| compound | symmetry | case | theory | plasma energy of the free electrons [eV] |
|---|---|---|---|---|
| CaGa7 | Fm-3m | wavelength: 633, thickness: 10 | PBEsol, from the optical spectrum | 8.09 |
| ThOCl | P4/nmm | - | r2SCAN, from the optical spectrum | 2.75 |
| Li4IrH4 | I4/m | - | r2SCAN+rVV10, from the optical spectrum | 3.92 |
| Na2CaPt | Cmcm | - | r2SCAN, from the optical spectrum | 3.71 |